* bilayer SnSe$_2$ in the antiparallel AbC CbA configuration, biaxially strained by -2%, stacking written from the bottom layer up, anion sites capitalized: optB86b-vdW (remark: not checked against measurements; sensitive to the choice of valence shells) energy relative to AbC AcB stacking 93.99 meV per unit cell, interlayer spacing between the facing atomic planes 3.784 Å
* bilayer PtSe$_2$ in the antiparallel AbC CbA configuration, anion positions in capital letters, lowest atomic plane first: LDA (remark: not checked against measurements) energy relative to AbC AcB stacking 141.79 meV per unit cell, interlayer spacing between the facing atomic planes 3.707 Å
* bilayer HfS$_2$ in the antiparallel AbC CbA configuration, biaxially strained by -4%, stacking written from the bottom layer up, anion sites capitalized: r²SCAN+rVV10 (remark: not checked against measurements) energy relative to AbC AcB stacking 60.12 meV per unit cell, interlayer spacing between the facing atomic planes 3.554 Å
* bilayer van der Waals heterostructure of HfSe$_2$ on ZrSe$_2$ in the antiparallel AbC BaC configuration, anion positions in capital letters, lowest plane first, strained to remove the lattice mismatch: rev-vdW-DF2 (remark: not checked against measurements; sensitive to the choice of valence shells) energy relative to AbC AcB stacking 2.82 meV per unit cell, interlayer spacing between the facing atomic planes 3.096 Å
* bilayer PtS$_2$ in the antiparallel AbC CbA configuration, biaxially strained by -2%, stacking written from the bottom layer up, anion sites capitalized: LDA (remark: not checked against measurements) energy relative to AbC AcB stacking 97.27 meV per unit cell, interlayer spacing between the facing atomic planes 3.660 Å
* an antiparallel bilayer of HfSe2 midway between AbC AcB and AbC BaC stacking, sites lettered from the bottom, anions in capitals: LDA (remark: not checked against measurements) energy relative to AbC AcB stacking 12.25 meV per unit cell, interlayer spacing between the facing atomic planes 3.065 Å
* antiparallel bilayer of SnSe2 on ZrSe2 in AbC CbA stacking, anion positions in capital letters, lowest plane first, strained to remove the lattice mismatch: r²SCAN+rVV10 (remark: not checked against measurements) energy relative to AbC AcB stacking 79.29 meV per unit cell, interlayer spacing between the facing atomic planes 3.748 Å, electrostatic potential step (vacuum above minus below) 78.6 mV
* an antiparallel bilayer of SnS2 midway between AbC AcB and AbC BaC stacking, at +4% biaxial strain, sites lettered from the bottom, anions in capitals: r²SCAN+rVV10 (remark: not checked against measurements) energy relative to AbC AcB stacking 21.65 meV per unit cell, interlayer spacing between the facing atomic planes 3.132 Å
* 180°-twisted ZrSe$_2$ bilayer shifted halfway from AbC AcB to AbC BaC stacking, biaxially strained by -4%, stacking written from the bottom layer up, anion sites capitalized: rev-vdW-DF2 (remark: not checked against measurements; rough, as the gap is nearly or fully closed; sensitive to the choice of valence shells) energy relative to AbC AcB stacking 12.15 meV per unit cell, interlayer spacing between the facing atomic planes 3.125 Å
* antiparallel bilayer of PtSe2 on HfSe2 in AbC CbA stacking, anion positions in capital letters, lowest plane first, strained to remove the lattice mismatch: rev-vdW-DF2 (remark: not checked against measurements; sensitive to the choice of valence shells) energy relative to AbC AcB stacking 87.60 meV per unit cell, interlayer spacing between the facing atomic planes 3.647 Å
* an antiparallel bilayer of SnS2 on ZrS2 midway between AbC AcB and AbC BaC stacking, sites lettered from the bottom, anions in capitals, strained to a common lattice: r²SCAN+rVV10 (remark: not checked against measurements) energy relative to AbC AcB stacking 19.65 meV per unit cell, interlayer spacing between the facing atomic planes 3.166 Å, electrostatic potential step (vacuum above minus below) 23.7 mV
* antiparallel bilayer of PtSe2 on HfS2 midway between AbC AcB and AbC BaC stacking, anion positions in capital letters, lowest plane first, strained to remove the lattice mismatch: HSE06-D3(BJ) on r²SCAN+rVV10 geometries (remark: not checked against measurements; sensitive to the layer spacing, which this method didn't relax) energy relative to AbC AcB stacking 31.61 meV per unit cell
* antiparallel bilayer of SnSe2 on HfSe2 in AbC CbA stacking, anion positions in capital letters, lowest plane first, strained to remove the lattice mismatch: r²SCAN+rVV10 (remark: not checked against measurements) energy relative to AbC AcB stacking 75.59 meV per unit cell, interlayer spacing between the facing atomic planes 3.774 Å, electrostatic potential step (vacuum above minus below) 46.8 mV
* bilayer van der Waals heterostructure of SnS$_2$ on HfS$_2$ in the antiparallel AbC BaC configuration, anion positions in capital letters, lowest plane first, strained to remove the lattice mismatch: LDA (remark: not checked against measurements) energy relative to AbC AcB stacking 17.58 meV per unit cell, interlayer spacing between the facing atomic planes 2.918 Å, electrostatic potential step (vacuum above minus below) -64.4 mV, interlayer shear mode of rigid layers 13.4 cm-1, interlayer breathing mode of rigid layers 32.3 cm-1
* bilayer van der Waals heterostructure of HfS$_2$ on ZrS$_2$ in the antiparallel AbC BaC configuration, anion positions in capital letters, lowest plane first, strained to remove the lattice mismatch: LDA (remark: not checked against measurements) energy relative to AbC AcB stacking 3.87 meV per unit cell, interlayer spacing between the facing atomic planes 2.880 Å, electrostatic potential step (vacuum above minus below) -43.7 mV, interlayer shear mode of rigid layers 14.1 cm-1, interlayer breathing mode of rigid layers 37.2 cm-1
* antiparallel bilayer of PtSe2 on SnS2 in AbC CbA stacking, anion positions in capital letters, lowest plane first, strained to remove the lattice mismatch: r²SCAN+rVV10 (remark: not checked against measurements) energy relative to AbC AcB stacking 81.14 meV per unit cell, interlayer spacing between the facing atomic planes 3.785 Å, electrostatic potential step (vacuum above minus below) -40.0 mV